Calculated properties

Task: estimate the HISS result for a silicon-for-hafnium substitution in monoclinic hafnium dioxide (space group P2_1/c) (net spin moment: 0 μB for charge 0, 1 μB for charge -1, metastable defect configuration for charge 0) (remark: from an extrapolated curve; such values missed their lab check).
Answer: ΔE_rel at q = -1, initial geometry q = 0 3.10 eV